Calculations on a neutral Be-on-Nb antisite in Be12Nb (I4/mmm) (52-atom cell, Nb-rich) with HSE06 (remark: doubtful: it includes the strain energy of another functional's geometry) yield a formation enthalpy of 3.71 eV.
With HSE06+D3(BJ), we obtain for a freestanding sheet of monoclinic vanadium trichloride (VCl$_{3}$) (C2/m, #12) (1 ML) an ionization energy of 7.92 eV.
With HSE06, we obtain for a (001)-oriented surface of monoclinic copper(II) hexafluorozirconate (CuZrF$_{6}$) (C2/m, #12) (4.1 Å slab) (remark: doubtful) a surface formation energy of 0.21 J/m^2.
Calculations on Y2Ga2I5Cl3 (P1) with rVV10 yield a ρ$_{calc}$ of 3.962 g/cm3, a mean nearest-neighbor separation of 2.883 Å, a lattice parameter a of 7.879 Å, a b-axis lattice constant of 8.119 Å, a c of 8.454 Å and a mean interatomic distance between iodine and its 3 nearest neighbouring atoms of 3.155 Å.
Calculations on a (10-10)-oriented surface of hexagonal Ga$_{3}$RuY$_{3}$Ge$_{2}$ (P-62m, #189) (11.9 Å slab) with MS-PBEl yield a N(E) within ~0.2 eV of E$_{F}$ of 0.466 states/eV per atom.
Calculations on a (100)-oriented surface of tetragonal Fe$_{2}$NpSi$_{2}$ (I4/mmm, #139) (7.8 Å slab) with N12 (remark: doubtful: it includes the strain energy of another functional's geometry) yield a surface formation energy of 2.63 J/m^2.
With LDA, we obtain for the neutral Ag vacancy (site 1 of 2) in rhombohedral BiAg$_{2}$LiCl$_{6}$ (R3, #146) (periodic cell with 30 atoms) (remark: doubtful) a net spin magnetic moment per cell of 0.005 Bohr magnetons and a max. atomic spin moment m$_{s}$ of 0.001 Bohr magnetons.
Calculations on the (11-20) surface of Ni2AgIn2 (P3m1) (8.6 Å film) with LDA (remark: doubtful: it includes the strain energy of another functional's geometry) yield a surface formation energy of 1.31 J/m^2.